{"formula": "clean cobalt (0001) versus OH-terminated amorphous HfO2 (6.7 OH/nm²)", "case": "initial uptake of MoO2Cl2 with no inhibitor, precursor partial pressure 10 Pa", "xc": "transition-state theory on rev-vdW-DF2//r2SCAN+rVV10 (no better than guessing on published processes)", "remark": "this method missed its lab check on sticking probabilities; first steps on ideal surfaces, not a film's selectivity; one patch of a glass that a learned potential made; the limits are for a further step that takes 1 s or no time; this approach missed its lab check on selectivity; uptake on Co(0001) may be too high", "lower limit of log10 of the uptake-rate ratio Co(0001)/HfO2 at 550 °C": -1.1, "upper bound of log_10(r_Co(0001)/r_HfO2), r = uptake rate, at 550 °C": 0.4}